DFT results

crystal & symmetry & system & functional & E$_{vac}$ − E$_{F}$ [eV] \\
\hline
CoFe$_{2}$Ga & F$\bar{4}$3m & (100) facet, top layer FeGa, then FeCo & r2SCAN & 3.85 \\